According to r²SCAN+rVV10, butyl(dimethylamino)dimethylsilane adsorbed on clean TiN(100) (1.16 nm² periodic slab model) (remark: crowded by its periodic images) has a nearest-neighbour distance from the molecule's N to surface Ti of 2.55 Å, a largest Si-N bond stretch on adsorption of 3 % and a net Bader charge on the adsorbed molecule of -0.10 e.